Relaxed structures from a DFT study of these cases:
- a 2-atom Zn cluster on TiN(111), with a full layer of NH in the places of the next N
- a single Zn adatom on TiN(111), with a full layer of NH in the places of the next N
- a 3-atom Zn cluster on TiN(111), with a full layer of NH in the places of the next N
- a 4-atom Zn cluster on TiN(111), with a full layer of NH in the places of the next N
- a 5-atom Zn cluster on TiN(111), with a full layer of NH in the places of the next N
- a 6-atom Zn cluster on TiN(111), with a full layer of NH in the places of the next N

They can include metastable forms and reference structures, such as a clean host or a free molecule. Learned potentials proposed many of the starting structures, and made any amorphous part.

A slab (H12N48O12Ti48Zn4), relaxed in r2SCAN+rVV10 with the first 48 atoms held:
124
Lattice="10.3475 0 0 -5.1737 8.9612 0 0 0 28.9" pbc="T T F"
O 1.725 0 2
O 6.898 0 2
O -0.862 1.494 2
O 4.311 1.494 2
O 1.725 2.987 2
O 6.898 2.987 2
O -0.862 4.481 2
O 4.311 4.481 2
O -3.449 5.974 2
O 1.725 5.974 2
O -0.862 7.468 2
O 4.311 7.468 2
Ti 3.449 0 2.95
Ti 8.623 0 2.95
Ti 0.862 1.494 2.95
Ti 6.036 1.494 2.95
Ti -1.725 2.987 2.95
Ti 3.449 2.987 2.95
Ti 0.862 4.481 2.95
Ti 6.036 4.481 2.95
Ti -1.725 5.974 2.95
Ti 3.449 5.974 2.95
Ti -4.312 7.468 2.95
Ti 0.862 7.468 2.95
N 0 0 4.17
N 5.174 0 4.17
N 2.587 1.494 4.17
N 7.761 1.494 4.17
N 0 2.987 4.17
N 5.174 2.987 4.17
N -2.587 4.481 4.17
N 2.587 4.481 4.17
N 0 5.974 4.17
N 5.174 5.974 4.17
N -2.587 7.468 4.17
N 2.587 7.468 4.17
Ti 1.725 0 5.389
Ti 6.898 0 5.389
Ti -0.862 1.494 5.389
Ti 4.311 1.494 5.389
Ti 1.725 2.987 5.389
Ti 6.898 2.987 5.389
Ti -0.862 4.481 5.389
Ti 4.311 4.481 5.389
Ti -3.449 5.974 5.389
Ti 1.725 5.974 5.389
Ti -0.862 7.468 5.389
Ti 4.311 7.468 5.389
N 8.623 0.002 6.614
N 0.861 1.491 6.612
N 6.035 1.497 6.61
N -1.726 2.99 6.61
N 3.447 2.987 6.612
N 0.864 4.48 6.611
N 6.034 4.484 6.613
N -1.722 5.976 6.611
N 3.45 5.974 6.616
N -4.31 7.467 6.615
N 0.866 7.468 6.612
N -1.722 8.96 6.611
Ti 5.179 0.005 7.832
Ti 2.587 1.488 7.834
Ti 7.756 1.506 7.835
Ti -0.005 2.987 7.832
Ti 5.168 2.99 7.835
Ti -2.585 4.488 7.835
Ti 2.584 4.474 7.843
Ti 0.007 5.973 7.834
Ti -2.576 7.468 7.842
Ti 2.599 7.469 7.846
Ti 5.17 8.953 7.846
Ti 5.17 5.984 7.855
N 6.898 0.008 9.043
N 9.481 1.499 9.043
N 4.312 1.494 9.055
N 1.722 2.982 9.054
N 6.894 2.996 9.053
N -0.862 4.482 9.055
N 4.305 4.481 9.055
N -3.444 5.981 9.055
N 1.726 5.967 9.051
N -0.855 7.469 9.054
N 4.313 7.467 9.083
N -3.442 8.958 9.051
Ti 0.875 1.515 10.247
Ti 6.046 4.468 10.249
Ti 0.845 7.47 10.247
Ti 3.452 0.009 10.295
Ti 8.613 0.026 10.262
Ti 6.042 1.492 10.29
Ti -1.721 2.985 10.29
Ti 3.458 2.994 10.293
Ti 0.859 4.486 10.295
Ti -1.73 5.973 10.293
Ti 3.434 5.959 10.288
Ti -4.285 7.477 10.286
N 2.582 1.493 11.356
N 7.76 1.497 11.358
N 0 2.978 11.355
N 5.177 2.996 11.357
N 2.581 4.475 11.367
N 7.753 4.484 11.357
N 0.005 5.98 11.356
N 5.162 5.996 11.438
N -2.578 7.471 11.367
N 2.599 7.474 11.411
N 0.01 8.958 11.355
N 5.163 8.955 11.41
H 0.225 0.501 12.269
H 5.454 5.484 12.27
H 2.041 7.519 12.268
H 7.791 1.435 12.378
H 2.578 1.51 12.371
H 5.206 2.936 12.37
H -0.012 2.962 12.373
H 7.78 4.424 12.37
H 2.578 4.482 12.382
H -0.019 5.986 12.371
H -2.592 7.473 12.382
H 0.02 8.953 12.373
Zn 4.306 7.478 12.667
Zn 9.591 0.944 14.799
Zn 2.17 8.625 14.797
Zn 4.341 7.428 15.147

A slab (H12N48O12Ti48Zn4), relaxed in r2SCAN+rVV10 with the first 48 atoms held:
124
Lattice="10.3475 0 0 -5.1737 8.9612 0 0 0 28.9" pbc="T T F"
O 1.725 0 2
O 6.898 0 2
O -0.862 1.494 2
O 4.311 1.494 2
O 1.725 2.987 2
O 6.898 2.987 2
O -0.862 4.481 2
O 4.311 4.481 2
O -3.449 5.974 2
O 1.725 5.974 2
O -0.862 7.468 2
O 4.311 7.468 2
Ti 3.449 0 2.95
Ti 8.623 0 2.95
Ti 0.862 1.494 2.95
Ti 6.036 1.494 2.95
Ti -1.725 2.987 2.95
Ti 3.449 2.987 2.95
Ti 0.862 4.481 2.95
Ti 6.036 4.481 2.95
Ti -1.725 5.974 2.95
Ti 3.449 5.974 2.95
Ti -4.312 7.468 2.95
Ti 0.862 7.468 2.95
N 0 0 4.17
N 5.174 0 4.17
N 2.587 1.494 4.17
N 7.761 1.494 4.17
N 0 2.987 4.17
N 5.174 2.987 4.17
N -2.587 4.481 4.17
N 2.587 4.481 4.17
N 0 5.974 4.17
N 5.174 5.974 4.17
N -2.587 7.468 4.17
N 2.587 7.468 4.17
Ti 1.725 0 5.389
Ti 6.898 0 5.389
Ti -0.862 1.494 5.389
Ti 4.311 1.494 5.389
Ti 1.725 2.987 5.389
Ti 6.898 2.987 5.389
Ti -0.862 4.481 5.389
Ti 4.311 4.481 5.389
Ti -3.449 5.974 5.389
Ti 1.725 5.974 5.389
Ti -0.862 7.468 5.389
Ti 4.311 7.468 5.389
N 3.449 0.001 6.607
N 8.623 0.001 6.606
N 0.863 1.494 6.606
N 6.036 1.494 6.607
N -1.725 2.987 6.606
N 3.45 2.987 6.606
N 0.862 4.481 6.605
N 6.035 4.48 6.606
N -1.725 5.975 6.606
N 3.449 5.974 6.605
N -4.311 7.468 6.606
N 0.862 7.469 6.606
Ti 0 0.001 7.822
Ti 5.173 0.001 7.826
Ti 2.588 1.494 7.825
Ti 7.76 1.494 7.825
Ti -0.001 2.988 7.821
Ti 5.173 2.986 7.825
Ti -2.587 4.481 7.822
Ti 2.587 4.48 7.822
Ti -0.001 5.974 7.821
Ti 5.173 5.975 7.821
Ti -2.587 7.468 7.825
Ti 2.587 7.468 7.821
N 6.9 0.001 9.045
N -0.863 1.494 9.045
N 1.724 2.989 9.045
N 6.9 2.988 9.046
N -0.863 4.481 9.046
N 4.31 4.482 9.045
N -3.449 5.975 9.045
N 1.725 5.973 9.042
N -0.864 7.466 9.045
N 4.312 7.468 9.046
N -3.451 8.96 9.046
N 4.311 1.495 9.05
Ti 3.446 0.001 10.28
Ti 0.857 1.493 10.272
Ti 6.037 1.497 10.281
Ti -1.725 2.989 10.281
Ti 3.449 2.988 10.286
Ti 0.863 4.479 10.278
Ti 6.039 4.485 10.272
Ti -1.721 5.976 10.281
Ti 3.451 5.973 10.278
Ti -4.312 7.469 10.281
Ti 0.865 7.464 10.269
Ti 3.446 8.959 10.281
N -0.001 0.001 11.348
N 2.582 1.493 11.347
N 7.761 1.494 11.349
N 0 2.986 11.347
N 5.176 2.991 11.347
N -2.587 4.482 11.348
N 2.586 4.482 11.347
N 0.002 5.975 11.345
N 5.174 5.974 11.347
N -2.587 7.468 11.349
N 2.586 7.466 11.345
N 0.002 8.958 11.338
H 0.003 0.002 12.363
H 2.499 1.509 12.364
H 7.796 1.494 12.367
H 0.015 2.995 12.363
H 5.204 3.074 12.364
H 2.567 4.514 12.366
H 7.758 4.479 12.363
H 0.017 5.961 12.364
H 5.16 5.965 12.363
H -2.603 7.439 12.367
H 2.59 7.446 12.364
H 0.031 8.9 12.357
Zn 3.596 0.136 14.258
Zn 5.848 1.435 14.25
Zn 3.467 2.955 14.357
Zn 0.808 7.565 14.426

A slab (H12N48O12Ti48Zn4), relaxed in r2SCAN+rVV10 with the first 48 atoms held:
124
Lattice="10.3475 0 0 -5.1737 8.9612 0 0 0 28.9" pbc="T T F"
O 1.725 0 2
O 6.898 0 2
O -0.862 1.494 2
O 4.311 1.494 2
O 1.725 2.987 2
O 6.898 2.987 2
O -0.862 4.481 2
O 4.311 4.481 2
O -3.449 5.974 2
O 1.725 5.974 2
O -0.862 7.468 2
O 4.311 7.468 2
Ti 3.449 0 2.95
Ti 8.623 0 2.95
Ti 0.862 1.494 2.95
Ti 6.036 1.494 2.95
Ti -1.725 2.987 2.95
Ti 3.449 2.987 2.95
Ti 0.862 4.481 2.95
Ti 6.036 4.481 2.95
Ti -1.725 5.974 2.95
Ti 3.449 5.974 2.95
Ti -4.312 7.468 2.95
Ti 0.862 7.468 2.95
N 0 0 4.17
N 5.174 0 4.17
N 2.587 1.494 4.17
N 7.761 1.494 4.17
N 0 2.987 4.17
N 5.174 2.987 4.17
N -2.587 4.481 4.17
N 2.587 4.481 4.17
N 0 5.974 4.17
N 5.174 5.974 4.17
N -2.587 7.468 4.17
N 2.587 7.468 4.17
Ti 1.725 0 5.389
Ti 6.898 0 5.389
Ti -0.862 1.494 5.389
Ti 4.311 1.494 5.389
Ti 1.725 2.987 5.389
Ti 6.898 2.987 5.389
Ti -0.862 4.481 5.389
Ti 4.311 4.481 5.389
Ti -3.449 5.974 5.389
Ti 1.725 5.974 5.389
Ti -0.862 7.468 5.389
Ti 4.311 7.468 5.389
N 3.449 0 6.606
N 8.624 0 6.605
N 0.863 1.494 6.606
N 6.036 1.493 6.605
N -1.724 2.987 6.605
N 3.449 2.987 6.605
N 0.862 4.48 6.605
N 6.036 4.481 6.605
N -1.725 5.975 6.605
N 3.449 5.974 6.605
N -4.311 7.468 6.605
N 0.862 7.468 6.605
Ti 0.001 0 7.824
Ti 5.173 0 7.824
Ti 2.587 1.493 7.825
Ti 7.761 1.493 7.822
Ti -0.001 2.987 7.824
Ti 5.174 2.987 7.821
Ti -2.587 4.48 7.821
Ti 2.586 4.48 7.822
Ti -0.001 5.974 7.822
Ti 5.174 5.975 7.822
Ti -2.588 7.468 7.824
Ti 2.586 7.468 7.821
N 6.897 0 9.045
N -0.864 1.495 9.045
N 4.313 1.494 9.045
N 1.724 2.989 9.045
N 6.899 2.987 9.045
N -0.862 4.48 9.045
N 4.312 4.482 9.043
N -3.45 5.974 9.045
N 1.724 5.975 9.046
N -0.861 7.467 9.045
N 4.312 7.467 9.045
N -3.45 8.96 9.049
Ti 8.62 0.002 10.273
Ti 0.86 1.495 10.277
Ti 6.034 1.496 10.279
Ti -1.725 2.987 10.281
Ti 3.452 2.992 10.272
Ti 0.865 4.48 10.28
Ti 6.037 4.483 10.277
Ti -1.722 5.972 10.272
Ti 3.451 5.977 10.277
Ti -4.311 7.468 10.285
Ti 0.862 7.467 10.281
Ti -1.723 8.96 10.277
N 5.174 0 11.348
N 10.344 0.002 11.347
N 2.589 1.497 11.338
N 7.76 1.494 11.347
N 0 2.987 11.348
N 5.173 2.989 11.345
N -2.586 4.482 11.347
N 2.589 4.481 11.345
N 0 5.973 11.347
N 5.173 5.973 11.346
N -2.584 7.465 11.346
N 2.588 7.469 11.347
H 5.202 0.001 12.366
H 2.609 1.532 12.358
H 7.762 1.492 12.363
H -0.014 3.011 12.366
H 5.181 3.006 12.364
H 2.601 4.497 12.364
H 7.747 4.49 12.362
H 5.155 5.942 12.365
H -0.004 5.975 12.363
H -2.553 7.39 12.364
H 2.602 7.461 12.362
H 5.091 8.952 12.364
Zn 3.263 0.064 14.274
Zn 1.011 1.364 14.274
Zn 3.406 2.909 14.41
Zn -4.29 7.504 14.352

A slab (H12N48O12Ti48Zn4), relaxed in r2SCAN+rVV10 with the first 48 atoms held:
124
Lattice="10.3475 0 0 -5.1737 8.9612 0 0 0 28.9" pbc="T T F"
O 1.725 0 2
O 6.898 0 2
O -0.862 1.494 2
O 4.311 1.494 2
O 1.725 2.987 2
O 6.898 2.987 2
O -0.862 4.481 2
O 4.311 4.481 2
O -3.449 5.974 2
O 1.725 5.974 2
O -0.862 7.468 2
O 4.311 7.468 2
Ti 3.449 0 2.95
Ti 8.623 0 2.95
Ti 0.862 1.494 2.95
Ti 6.036 1.494 2.95
Ti -1.725 2.987 2.95
Ti 3.449 2.987 2.95
Ti 0.862 4.481 2.95
Ti 6.036 4.481 2.95
Ti -1.725 5.974 2.95
Ti 3.449 5.974 2.95
Ti -4.312 7.468 2.95
Ti 0.862 7.468 2.95
N 0 0 4.17
N 5.174 0 4.17
N 2.587 1.494 4.17
N 7.761 1.494 4.17
N 0 2.987 4.17
N 5.174 2.987 4.17
N -2.587 4.481 4.17
N 2.587 4.481 4.17
N 0 5.974 4.17
N 5.174 5.974 4.17
N -2.587 7.468 4.17
N 2.587 7.468 4.17
Ti 1.725 0 5.389
Ti 6.898 0 5.389
Ti -0.862 1.494 5.389
Ti 4.311 1.494 5.389
Ti 1.725 2.987 5.389
Ti 6.898 2.987 5.389
Ti -0.862 4.481 5.389
Ti 4.311 4.481 5.389
Ti -3.449 5.974 5.389
Ti 1.725 5.974 5.389
Ti -0.862 7.468 5.389
Ti 4.311 7.468 5.389
N 8.622 0.002 6.606
N 0.863 1.495 6.605
N 6.036 1.494 6.608
N -1.725 2.987 6.608
N 3.451 2.987 6.606
N 0.863 4.479 6.605
N 6.036 4.48 6.608
N -1.726 5.972 6.606
N 3.45 5.976 6.605
N 0.86 7.467 6.605
N 6.034 7.468 6.605
N -1.724 8.959 6.605
Ti 0.002 0.003 7.819
Ti 2.588 1.489 7.819
Ti 7.757 1.499 7.833
Ti 0.007 2.986 7.825
Ti 5.18 2.986 7.833
Ti 2.588 4.484 7.819
Ti 7.757 4.474 7.833
Ti 0.001 5.97 7.819
Ti 5.17 5.98 7.824
Ti -2.591 7.467 7.819
Ti 2.582 7.467 7.819
Ti -0.004 8.954 7.825
N 1.724 -0.001 9.048
N -0.857 1.497 9.042
N 4.311 1.487 9.042
N 1.732 2.987 9.047
N -0.857 4.477 9.042
N 4.311 4.487 9.042
N 1.724 5.974 9.048
N 6.892 5.977 9.042
N -0.866 7.461 9.047
N 4.307 7.474 9.047
N 1.719 8.958 9.043
N 6.898 2.987 9.071
Ti 3.43 2.987 10.243
Ti -1.715 5.991 10.243
Ti 3.458 8.944 10.243
Ti 3.449 0.008 10.285
Ti 0.855 1.49 10.285
Ti 6.027 1.478 10.273
Ti -1.707 2.987 10.273
Ti 0.856 4.484 10.285
Ti 6.027 4.496 10.273
Ti 3.45 5.966 10.285
Ti -4.305 7.464 10.285
Ti 0.869 7.472 10.286
N 10.339 0.002 11.349
N 2.592 1.498 11.349
N 2.592 4.475 11.349
N -0.008 5.971 11.349
N -2.586 7.459 11.349
N 2.588 7.474 11.349
N 7.752 1.507 11.396
N 0.003 2.986 11.354
N 5.19 2.986 11.396
N 7.752 4.466 11.396
N 5.171 5.976 11.354
N -0.002 8.958 11.354
H 8.018 1.047 12.268
H 4.658 2.988 12.269
H -2.331 4.928 12.268
H 5.194 0.037 12.371
H 2.551 1.509 12.364
H -0.037 2.99 12.37
H 2.554 4.475 12.364
H 5.196 5.941 12.37
H 0.012 6.012 12.364
H 2.622 7.442 12.364
H -2.553 7.497 12.364
H 5.19 8.93 12.364
Zn 6.899 2.987 12.74
Zn 6.17 1.715 14.97
Zn 8.365 2.975 14.974
Zn 6.176 4.245 14.986

A slab (H12N48O12Ti48Zn4), relaxed in r2SCAN+rVV10 with the first 48 atoms held:
124
Lattice="10.3475 0 0 -5.1737 8.9612 0 0 0 28.9" pbc="T T F"
O 1.725 0 2
O 6.898 0 2
O -0.862 1.494 2
O 4.311 1.494 2
O 1.725 2.987 2
O 6.898 2.987 2
O -0.862 4.481 2
O 4.311 4.481 2
O -3.449 5.974 2
O 1.725 5.974 2
O -0.862 7.468 2
O 4.311 7.468 2
Ti 3.449 0 2.95
Ti 8.623 0 2.95
Ti 0.862 1.494 2.95
Ti 6.036 1.494 2.95
Ti -1.725 2.987 2.95
Ti 3.449 2.987 2.95
Ti 0.862 4.481 2.95
Ti 6.036 4.481 2.95
Ti -1.725 5.974 2.95
Ti 3.449 5.974 2.95
Ti -4.312 7.468 2.95
Ti 0.862 7.468 2.95
N 0 0 4.17
N 5.174 0 4.17
N 2.587 1.494 4.17
N 7.761 1.494 4.17
N 0 2.987 4.17
N 5.174 2.987 4.17
N -2.587 4.481 4.17
N 2.587 4.481 4.17
N 0 5.974 4.17
N 5.174 5.974 4.17
N -2.587 7.468 4.17
N 2.587 7.468 4.17
Ti 1.725 0 5.389
Ti 6.898 0 5.389
Ti -0.862 1.494 5.389
Ti 4.311 1.494 5.389
Ti 1.725 2.987 5.389
Ti 6.898 2.987 5.389
Ti -0.862 4.481 5.389
Ti 4.311 4.481 5.389
Ti -3.449 5.974 5.389
Ti 1.725 5.974 5.389
Ti -0.862 7.468 5.389
Ti 4.311 7.468 5.389
N 8.623 0 6.608
N 0.862 1.492 6.606
N 6.037 1.495 6.604
N 3.448 2.987 6.605
N 8.621 2.988 6.604
N 0.863 4.479 6.604
N 6.035 4.483 6.607
N -1.724 5.976 6.605
N 3.45 5.974 6.608
N -4.312 7.468 6.609
N 0.864 7.468 6.606
N -1.724 8.96 6.605
Ti 5.176 0.002 7.819
Ti 2.589 1.49 7.822
Ti 7.757 1.502 7.825
Ti -0.005 2.988 7.821
Ti 5.169 2.986 7.821
Ti -2.584 4.484 7.822
Ti 2.583 4.472 7.825
Ti 0.002 5.972 7.819
Ti 5.17 5.981 7.835
Ti -2.58 7.467 7.827
Ti 2.594 7.468 7.831
Ti 5.17 8.954 7.835
N 6.897 0.007 9.04
N 4.312 1.494 9.05
N 9.48 1.497 9.043
N 1.721 2.981 9.048
N 6.895 2.994 9.048
N -0.862 4.481 9.049
N 4.306 4.478 9.043
N -3.443 5.979 9.045
N 1.724 5.968 9.04
N -0.855 7.468 9.047
N -3.444 8.957 9.045
N 4.313 7.468 9.07
Ti 0.874 1.511 10.242
Ti 6.046 4.466 10.242
Ti 0.844 7.469 10.244
Ti 3.445 0.007 10.285
Ti 8.613 0.013 10.267
Ti 6.036 1.49 10.284
Ti -1.72 2.98 10.288
Ti 3.454 2.997 10.288
Ti 0.862 4.487 10.283
Ti -1.729 5.97 10.286
Ti 3.439 5.963 10.268
Ti -4.291 7.469 10.281
N 2.58 1.493 11.349
N 0.002 2.979 11.349
N 5.176 2.996 11.349
N 7.754 4.482 11.349
N 0.006 5.98 11.348
N 0.006 8.957 11.348
N 7.758 1.496 11.352
N 2.585 4.479 11.352
N 5.163 5.99 11.401
N -2.582 7.468 11.356
N 2.599 7.468 11.383
N 5.163 8.947 11.402
H 0.24 0.47 12.265
H 5.413 5.505 12.265
H 2.1 7.467 12.276
H 7.78 1.439 12.369
H 2.595 1.523 12.364
H 0.021 3.012 12.364
H 5.195 2.961 12.364
H 7.768 4.45 12.364
H 2.605 4.535 12.369
H -0.008 5.984 12.364
H -2.612 7.468 12.372
H -0.009 8.95 12.364
Zn 4.333 7.469 12.752
Zn 3.283 6.207 14.897
Zn 3.292 8.742 14.895
Zn 5.461 7.468 15.138

A slab (H12N48O12Ti48Zn4), relaxed in RPBE with the first 48 atoms held:
124
Lattice="10.3475 0 0 -5.1737 8.9612 0 0 0 28.9" pbc="T T F"
O 1.725 0 2
O 6.898 0 2
O -0.862 1.494 2
O 4.311 1.494 2
O 1.725 2.987 2
O 6.898 2.987 2
O -0.862 4.481 2
O 4.311 4.481 2
O -3.449 5.974 2
O 1.725 5.974 2
O -0.862 7.468 2
O 4.311 7.468 2
Ti 3.449 0 2.95
Ti 8.623 0 2.95
Ti 0.862 1.494 2.95
Ti 6.036 1.494 2.95
Ti -1.725 2.987 2.95
Ti 3.449 2.987 2.95
Ti 0.862 4.481 2.95
Ti 6.036 4.481 2.95
Ti -1.725 5.974 2.95
Ti 3.449 5.974 2.95
Ti -4.312 7.468 2.95
Ti 0.862 7.468 2.95
N 0 0 4.17
N 5.174 0 4.17
N 2.587 1.494 4.17
N 7.761 1.494 4.17
N 0 2.987 4.17
N 5.174 2.987 4.17
N -2.587 4.481 4.17
N 2.587 4.481 4.17
N 0 5.974 4.17
N 5.174 5.974 4.17
N -2.587 7.468 4.17
N 2.587 7.468 4.17
Ti 1.725 0 5.389
Ti 6.898 0 5.389
Ti -0.862 1.494 5.389
Ti 4.311 1.494 5.389
Ti 1.725 2.987 5.389
Ti 6.898 2.987 5.389
Ti -0.862 4.481 5.389
Ti 4.311 4.481 5.389
Ti -3.449 5.974 5.389
Ti 1.725 5.974 5.389
Ti -0.862 7.468 5.389
Ti 4.311 7.468 5.389
N 3.449 0 6.64
N 8.623 0 6.64
N 0.862 1.494 6.64
N 6.036 1.494 6.64
N -1.724 2.988 6.64
N 3.449 2.987 6.64
N 0.862 4.481 6.64
N 6.036 4.481 6.64
N -1.724 5.974 6.64
N 3.449 5.974 6.64
N -4.312 7.468 6.64
N 0.863 7.468 6.64
Ti 0 0 7.883
Ti 5.174 0 7.882
Ti 2.587 1.494 7.882
Ti 7.761 1.494 7.882
Ti 0 2.987 7.883
Ti 5.174 2.987 7.882
Ti -2.586 4.481 7.883
Ti 2.587 4.481 7.883
Ti 0 5.975 7.883
Ti 5.174 5.975 7.883
Ti -2.587 7.468 7.883
Ti 2.587 7.468 7.883
N 1.725 0 9.123
N 6.899 0 9.123
N -0.862 1.494 9.124
N 4.311 1.494 9.123
N 1.724 2.988 9.124
N 6.899 2.987 9.123
N -0.862 4.481 9.124
N 4.312 4.481 9.123
N -3.449 5.975 9.124
N 1.725 5.974 9.124
N -0.862 7.468 9.123
N 4.311 7.468 9.124
Ti 3.449 0.001 10.374
Ti 8.623 0.001 10.375
Ti 0.863 1.494 10.374
Ti 6.036 1.494 10.373
Ti -1.725 2.987 10.375
Ti 3.449 2.988 10.375
Ti 0.862 4.481 10.375
Ti 6.036 4.481 10.374
Ti -1.725 5.975 10.375
Ti 3.449 5.975 10.375
Ti -4.311 7.468 10.375
Ti 0.862 7.468 10.375
N 0.001 0.001 11.473
N 5.174 0.001 11.472
N 2.587 1.494 11.472
N 7.76 1.494 11.472
N 0 2.987 11.473
N 5.174 2.988 11.472
N -2.587 4.481 11.473
N 2.587 4.481 11.473
N 0 5.975 11.474
N 5.174 5.975 11.473
N -2.587 7.469 11.473
N 2.587 7.469 11.473
H 0.006 0.002 12.493
H 5.173 0.004 12.492
H 2.589 1.493 12.493
H 7.757 1.495 12.493
H 0 2.987 12.493
H 5.174 2.984 12.492
H 2.588 4.479 12.494
H 7.758 4.478 12.494
H -0.001 5.981 12.495
H 5.174 5.973 12.493
H -2.585 7.471 12.494
H 2.583 7.472 12.494
Zn 3.728 0.464 15.955
Zn 6.127 1.899 16.054
Zn 4.123 2.392 17.957
Zn 0.389 8.937 18.024

A slab (H12N48O12Ti48Zn4), relaxed in PBEsol with the first 48 atoms held:
124
Lattice="10.3475 0 0 -5.1737 8.9612 0 0 0 28.9" pbc="T T F"
O 1.725 0 2
O 6.898 0 2
O -0.862 1.494 2
O 4.311 1.494 2
O 1.725 2.987 2
O 6.898 2.987 2
O -0.862 4.481 2
O 4.311 4.481 2
O -3.449 5.974 2
O 1.725 5.974 2
O -0.862 7.468 2
O 4.311 7.468 2
Ti 3.449 0 2.95
Ti 8.623 0 2.95
Ti 0.862 1.494 2.95
Ti 6.036 1.494 2.95
Ti -1.725 2.987 2.95
Ti 3.449 2.987 2.95
Ti 0.862 4.481 2.95
Ti 6.036 4.481 2.95
Ti -1.725 5.974 2.95
Ti 3.449 5.974 2.95
Ti -4.312 7.468 2.95
Ti 0.862 7.468 2.95
N 0 0 4.17
N 5.174 0 4.17
N 2.587 1.494 4.17
N 7.761 1.494 4.17
N 0 2.987 4.17
N 5.174 2.987 4.17
N -2.587 4.481 4.17
N 2.587 4.481 4.17
N 0 5.974 4.17
N 5.174 5.974 4.17
N -2.587 7.468 4.17
N 2.587 7.468 4.17
Ti 1.725 0 5.389
Ti 6.898 0 5.389
Ti -0.862 1.494 5.389
Ti 4.311 1.494 5.389
Ti 1.725 2.987 5.389
Ti 6.898 2.987 5.389
Ti -0.862 4.481 5.389
Ti 4.311 4.481 5.389
Ti -3.449 5.974 5.389
Ti 1.725 5.974 5.389
Ti -0.862 7.468 5.389
Ti 4.311 7.468 5.389
N 3.449 0.001 6.593
N 8.623 0.001 6.592
N 0.863 1.494 6.591
N 6.036 1.494 6.593
N -1.725 2.987 6.591
N 3.45 2.987 6.592
N 0.862 4.481 6.591
N 6.036 4.481 6.592
N -1.725 5.975 6.592
N 3.449 5.974 6.591
N -4.311 7.468 6.591
N 0.862 7.468 6.592
Ti 0 0.001 7.801
Ti 5.173 0.001 7.803
Ti 2.587 1.494 7.803
Ti 7.76 1.494 7.803
Ti -0.001 2.988 7.799
Ti 5.173 2.987 7.803
Ti -2.587 4.481 7.801
Ti 2.587 4.48 7.8
Ti -0.001 5.974 7.799
Ti 5.173 5.975 7.799
Ti -2.587 7.468 7.803
Ti 2.587 7.468 7.799
N 1.723 -0.001 9.013
N 6.9 0.001 9.012
N 4.311 1.495 9.016
N 9.484 1.494 9.013
N 1.724 2.989 9.012
N 6.9 2.988 9.013
N -0.862 4.481 9.014
N 4.31 4.482 9.012
N -3.449 5.975 9.013
N 1.726 5.972 9.01
N -0.864 7.466 9.012
N 4.311 7.468 9.014
Ti 3.447 0.002 10.233
Ti 0.858 1.493 10.226
Ti 6.036 1.496 10.234
Ti -1.725 2.988 10.235
Ti 3.449 2.988 10.238
Ti 0.863 4.479 10.233
Ti 6.039 4.484 10.226
Ti -1.721 5.976 10.236
Ti 3.45 5.973 10.233
Ti -4.312 7.469 10.235
Ti 0.864 7.465 10.222
Ti 3.446 8.959 10.236
N -0.001 0.001 11.303
N 2.583 1.493 11.303
N 7.759 1.494 11.306
N 0 2.986 11.303
N 5.176 2.99 11.304
N -2.587 4.482 11.303
N 2.587 4.481 11.305
N 0.002 5.976 11.302
N 5.175 5.974 11.303
N -2.586 7.469 11.306
N 2.585 7.466 11.302
N 0.002 8.959 11.295
H 0.005 0.001 12.326
H 2.517 1.507 12.334
H 7.774 1.492 12.335
H 0.017 2.993 12.326
H 5.196 3.056 12.334
H 2.578 4.497 12.335
H 7.757 4.478 12.326
H 0.026 5.98 12.331
H 5.16 5.963 12.326
H 2.569 7.449 12.331
H -2.591 7.457 12.335
H 0.029 8.904 12.328
Zn 3.592 0.137 14.18
Zn 5.847 1.438 14.175
Zn 3.47 2.951 14.274
Zn 0.809 7.562 14.349
